{"formula": "R-3m Bi(01-12) on Pnma BiF3(010), fit 2", "xc": "r2SCAN+rVV10 with HSE06 band edges", "remark": "this method failed a lab check: a barrier's change between two metals on one substrate", "hole injection barrier [eV]": 4.81}
{"formula": "PtSn on amorphous Al2O3", "xc": "r2SCAN with HSE06 band edges", "remark": "a learned potential made the glass; doubtful", "hole injection barrier [eV]": 3.86}
{"formula": "a-Al₂O₃–PtSr interface", "xc": "r2SCAN with HSE06 band edges", "remark": "a learned potential made the glass; doubtful", "hole injection barrier [eV]": 5.01}
{"formula": "4H-SiC/a-Ba₀.₈Sc₀.₂O₁.₁ interface", "xc": "r2SCAN with hybrid band edges", "remark": "a learned potential made the glass", "valence-band offset (4H-SiC minus Ba₀.₈Sc₀.₂O₁.₁) [eV]": 1.04}
{"formula": "a-HfSiO₄–Ni interface", "xc": "r2SCAN with HSE06 band edges", "remark": "a learned potential made the glass; doubtful", "hole injection barrier [eV]": 4.32}
{"formula": "a-HfSiO₄–Al₃Ca interface", "xc": "r2SCAN with HSE06 band edges", "remark": "a learned potential made the glass; doubtful", "hole injection barrier [eV]": 5.20}
{"formula": "a-HfO₂–Ca₃Bi interface", "xc": "r2SCAN with HSE06 band edges", "remark": "a learned potential made the glass; doubtful", "hole injection barrier [eV]": 4.61}
{"formula": "a-HfSiO₄–Mo interface", "xc": "r2SCAN with HSE06 band edges", "remark": "a learned potential made the glass; doubtful", "hole injection barrier [eV]": 4.75}